Calculated properties

Mn3Fe3Ge2 [Pmmn], 2 + 2 superlattice by PBEsol+DMFT => computed band gap 0.00 eV